Calculated properties

Within RPA@r2SCAN, S₃SnTeTi in P3m1, trigonal is found to have a ΔHf of -0.8 eV/atom.